DFT results

[DFT-r2SCAN] strontium mercury silicide SrHg₂Si₂ (I4/mmm, #139): ΔHf = -0.19 eV/atom